Simulation summary

| Crystal | Space group | Case | Theory | Bulk modulus [GPa] |
|---|---|---|---|---|
| NiWNb2Mo4 | P4/mmm | 1 + 1 superlattice | PBE | 226 |